{"formula": "wurtzite GaN with substitutional Zn (2.08% of cations) and substitutional O (2.08% of anions)", "case": "relaxed lattice parameters and positions (zero stress), one Ga47ZnN47O SQS, no configurational averaging", "xc": "LDA", "remark": "not checked against measurements", "open-circuit longitudinal sound velocity along the c axis [km/s]": 8.09}
{"formula": "wurtzite GaN with Yb on 8.33% of the cation sites", "case": "stress-free, one quasi-random Ga44Yb4N48 cell", "xc": "HSE", "remark": "not checked against measurements", "open-circuit longitudinal sound velocity along the c axis [km/s]": 7.32}
{"formula": "In-substituted wurtzite Al0.83Sc0.17N (2.08% cation-site substitution)", "case": "relaxed lattice parameters and positions (zero stress), one Al39Sc8InN48 SQS, no configurational averaging", "xc": "GGA-PBEsol", "open-circuit longitudinal sound velocity along the c axis [km/s]": 9.39}
{"formula": "Mg-substituted wurtzite BeO (16.7% cation-site substitution)", "case": "relaxed lattice parameters and positions (zero stress), one Be40Mg8O48 SQS, no configurational averaging", "xc": "LDA", "remark": "not checked against measurements", "open-circuit longitudinal sound velocity along the c axis [km/s]": 11.05}
{"formula": "wurtzite Zn0.67Mg0.33O with Na on 4.17% of the cation sites and compensating vacancies on 2.08% of the O sites", "case": "relaxed lattice parameters and positions (zero stress), one Zn30Mg16Na2O47 SQS, no configurational averaging", "xc": "HSE", "remark": "not checked against measurements", "open-circuit longitudinal sound velocity along the c axis [km/s]": 6.65}
{"formula": "Ga-substituted wurtzite Al0.83Sc0.17N (33.3% cation-site substitution)", "case": "relaxed lattice parameters and positions (zero stress), one Al24Ga16Sc8N48 SQS, no configurational averaging", "xc": "r²SCAN", "open-circuit longitudinal sound velocity along the c axis [km/s]": 8.78}
{"formula": "wurtzite Al0.67Sc0.33N with substitutional Si (8.33% of cations) and substitutional C (8.33% of anions)", "case": "relaxed lattice parameters and positions (zero stress), one Al28Sc16Si4C4N44 SQS, no configurational averaging", "xc": "LDA", "open-circuit longitudinal sound velocity along the c axis [km/s]": 8.71}
{"formula": "wurtzite AlN with Y on 50% of the cation sites", "case": "stress-free, one quasi-random Al24Y24N48 cell", "xc": "r²SCAN", "open-circuit longitudinal sound velocity along the c axis [km/s]": 7.11}
{"formula": "Zn and Hf co-doped wurtzite GaN (8.33% and 8.33% of cation sites, respectively)", "case": "film orientation (0001), -2% biaxial strain, Ga40Zn4Hf4N48 simulation cell, one quasi-random structure", "xc": "r²SCAN+rVV10", "remark": "not checked against measurements", "open-circuit longitudinal sound velocity along the c axis [km/s]": 7.55}
{"formula": "Ca and Ta co-doped wurtzite GaN (4.17% and 2.08% of cation sites, respectively)", "case": "relaxed lattice parameters and positions (zero stress), one Ga45Ca2TaN48 SQS, no configurational averaging", "xc": "LDA", "remark": "not checked against measurements", "open-circuit longitudinal sound velocity along the c axis [km/s]": 7.69}
{"formula": "Y-substituted wurtzite Ga0.75Sc0.25N (16.7% cation-site substitution)", "case": "relaxed lattice parameters and positions (zero stress), one Ga28Sc12Y8N48 SQS, no configurational averaging", "xc": "r²SCAN", "remark": "not checked against measurements", "open-circuit longitudinal sound velocity along the c axis [km/s]": 6.58}
{"formula": "Cd-substituted wurtzite ZnO (4.17% cation-site substitution)", "case": "relaxed lattice parameters and positions (zero stress), one Zn46Cd2O48 SQS, no configurational averaging", "xc": "LDA", "remark": "not checked against measurements", "open-circuit longitudinal sound velocity along the c axis [km/s]": 6.46}
{"formula": "wurtzite-structure BeO", "case": "fully relaxed cell", "xc": "LDA", "remark": "not checked against measurements", "open-circuit longitudinal sound velocity along the c axis [km/s]": 12.78}
{"formula": "wurtzite AlN with B on 12.5% of the cation sites", "case": "stress-free, one quasi-random Al42B6N48 cell", "xc": "r²SCAN+rVV10", "open-circuit longitudinal sound velocity along the c axis [km/s]": 11.31}
{"formula": "Zn and Si co-doped wurtzite Al0.75Sc0.25N (8.33% and 8.33% of cation sites, respectively)", "case": "relaxed lattice parameters and positions (zero stress), one Al28Sc12Si4Zn4N48 SQS, no configurational averaging", "xc": "LDA", "open-circuit longitudinal sound velocity along the c axis [km/s]": 8.82}
{"formula": "wurtzite AlN with La on 25% of the cation sites", "case": "stress-free, one quasi-random Al36La12N48 cell", "xc": "r²SCAN", "open-circuit longitudinal sound velocity along the c axis [km/s]": 7.87}
{"formula": "Sr and Si co-doped wurtzite AlN (12.5% and 12.5% of cation sites, respectively)", "case": "relaxed lattice parameters and positions (zero stress), one Al36Sr6Si6N48 SQS, no configurational averaging", "xc": "HSE", "open-circuit longitudinal sound velocity along the c axis [km/s]": 9.62}
{"formula": "Mg and Si co-doped wurtzite GaN (25% and 25% of cation sites, respectively)", "case": "relaxed lattice parameters and positions (zero stress), one Ga24Mg12Si12N48 SQS, no configurational averaging", "xc": "HSE", "remark": "not checked against measurements", "open-circuit longitudinal sound velocity along the c axis [km/s]": 8.79}
{"formula": "wurtzite Al0.75Sc0.25N with Ga on 25% of the cation sites", "case": "stress-free, one quasi-random Al24Sc12Ga12N48 cell", "xc": "r²SCAN+rVV10", "open-circuit longitudinal sound velocity along the c axis [km/s]": 8.56}
{"formula": "Sc-substituted wurtzite AlN (25% cation-site substitution)", "case": "film orientation (0001), -3% biaxial strain, Al36Sc12N48 simulation cell, one quasi-random structure", "xc": "r²SCAN", "remark": "not checked against measurements", "open-circuit longitudinal sound velocity along the c axis [km/s]": 10.04}
{"formula": "Mg and Zr co-doped wurtzite AlN (25% and 25% of cation sites, respectively)", "case": "relaxed lattice parameters and positions (zero stress), one Al24Mg12Zr12N48 SQS, no configurational averaging", "xc": "GGA-PBEsol", "open-circuit longitudinal sound velocity along the c axis [km/s]": 7.48}
{"formula": "yttrium-doped wurtzite Zn0.67Mg0.33O (4.17% of the cation sites) with 2.08% compensating cation vacancies", "case": "relaxed lattice parameters and positions (zero stress), one Zn29Mg16Y2O48 SQS, no configurational averaging", "xc": "LDA", "remark": "not checked against measurements", "open-circuit longitudinal sound velocity along the c axis [km/s]": 6.50}
{"formula": "Y-substituted wurtzite Al0.67Sc0.33N (8.33% cation-site substitution)", "case": "film orientation (0001), +1% biaxial strain, Al28Sc16Y4N48 simulation cell, one quasi-random structure", "xc": "LDA", "remark": "not checked against measurements", "open-circuit longitudinal sound velocity along the c axis [km/s]": 7.96}
{"formula": "wurtzite-structure AlN", "case": "(0001) film, +2% epitaxial strain", "xc": "r²SCAN+rVV10", "remark": "not checked against measurements", "open-circuit longitudinal sound velocity along the c axis [km/s]": 10.72}
{"formula": "wurtzite ZnO with S on 4.17% of the anion sites", "case": "stress-free, Zn48O46S2 cell", "xc": "HSE", "remark": "not checked against measurements", "open-circuit longitudinal sound velocity along the c axis [km/s]": 6.43}
{"formula": "Lu-substituted wurtzite Ga0.75Sc0.25N (2.08% cation-site substitution)", "case": "relaxed lattice parameters and positions (zero stress), one Ga35Sc12LuN48 SQS, no configurational averaging", "xc": "HSE", "remark": "not checked against measurements", "open-circuit longitudinal sound velocity along the c axis [km/s]": 7.23}
{"formula": "Mg and Hf co-doped wurtzite AlN (8.33% and 8.33% of cation sites, respectively)", "case": "relaxed lattice parameters and positions (zero stress), one Al40Mg4Hf4N48 SQS, no configurational averaging", "xc": "LDA", "open-circuit longitudinal sound velocity along the c axis [km/s]": 8.97}
{"formula": "wurtzite GaN with Mg on 12.5% of the cation sites and compensating vacancies on 4.17% of the N sites", "case": "stress-free, one quasi-random Ga42Mg6N46 cell", "xc": "r²SCAN+rVV10", "remark": "not checked against measurements", "open-circuit longitudinal sound velocity along the c axis [km/s]": 7.73}
{"formula": "wurtzite AlN with Ca on 8.33% of the cation sites and Zr on 8.33% of the cation sites", "case": "(0001) film at -2% biaxial strain, one quasi-random Al40Ca4Zr4N48 cell", "xc": "GGA-PBEsol", "remark": "not checked against measurements", "open-circuit longitudinal sound velocity along the c axis [km/s]": 9.59}
{"formula": "zirconium-doped wurtzite AlN (6.25% of the cation sites) with 2.08% compensating cation vacancies", "case": "film orientation (0001), -2% biaxial strain, Al44Zr3N48 simulation cell, one quasi-random structure", "xc": "r²SCAN+rVV10", "remark": "not checked against measurements", "open-circuit longitudinal sound velocity along the c axis [km/s]": 10.51}
{"formula": "Gd-substituted wurtzite GaN (33.3% cation-site substitution)", "case": "film orientation (0001), 0% biaxial strain, Ga32Gd16N48 simulation cell, one quasi-random structure", "xc": "r²SCAN", "remark": "not checked against measurements", "open-circuit longitudinal sound velocity along the c axis [km/s]": 5.88}
{"formula": "silicon-doped wurtzite Al0.75Sc0.25N (12.5% of the cation sites) with 4.17% compensating cation vacancies", "case": "relaxed lattice parameters and positions (zero stress), one Al28Sc12Si6N48 SQS, no configurational averaging", "xc": "HSE", "open-circuit longitudinal sound velocity along the c axis [km/s]": 9.32}